{"formula": "TaW5", "sg": "P2/m", "xc": "LDA", "mean density of states in a window of roughly ±0.2 eV centred on E_F [states/eV per atom]": 0.378}